Computed values

RPBE on rescaled r2SCAN geometries run on copper (Fm-3m, No. 225), cleavage through a sheet of Ca on Cu sites in the (111) plane, Ca coverage 4.52 atoms nm⁻² or 1 per 4 primitive 1×1 cells, no net cell charge, cleavage through a 2.06 Å interlayer gap (remark: not checked against measurements) finished: relaxed W_sep (total for the two surfaces) = 0.742 J/m2
r2SCAN+rVV10 on r2SCAN geometries run on ruthenium metal (P63/mmc, No. 194), cleavage through a sheet of Be on Ru sites in the (0001) plane, Be coverage 3.95 atoms nm⁻² or 1 per 4 primitive 1×1 cells, no net cell charge, cleavage through a 2.13 Å interlayer gap (remark: not checked against measurements) finished: relaxed W_sep (total for the two surfaces) = 5.98 J/m2
HSE06 on r2SCAN geometries run on elemental silicon (Fd-3m, No. 227), cleavage on the (111) plane, interlayer spacing 2.36 Å at the cleavage plane (remark: not checked against measurements) finished: relaxed W_sep (1×1 cell, total for the two surfaces) = 3.20 J/m2
PBEsol on rescaled r2SCAN geometries run on magnesia (Fm-3m, No. 225), cleavage on the (100) plane, separated between two adjacent mixed Mg–O layers, originally 2.10 Å apart (remark: not checked against measurements) finished: relaxed W_sep (1×1 cell, total for the two surfaces) = 2.05 J/m2, rigid W_sep (both faces together, unrelaxed) = 2.09 J/m2, maximum traction under rigid separation (estimated at the r2SCAN peak-traction opening) = 18.7 GPa
PBEsol on rescaled r2SCAN geometries run on nickel monoaluminide (Pm-3m, No. 221), cleavage on the (100) plane, stepped cleavage surface, 2.86 Å × 5.72 Å surface cell (remark: not checked against measurements; may be of another magnetic state) finished: Griffith work of fracture after relaxation (both fracture surfaces together, lowest-energy structure identified by r2SCAN) = 5.12 J/m2
r2SCAN+rVV10 on rescaled PBEsol geometries run on cobalt metal (P63/mmc, No. 194), cleavage through a sheet of interstitial H in the (0001) plane, H coverage 4.78 atoms nm⁻² or 1 per 4 primitive 1×1 cells, no net cell charge, cleavage through a 1.98 Å interlayer gap (remark: not checked against measurements) finished: relaxed W_sep (total for the two surfaces) = 4.56 J/m2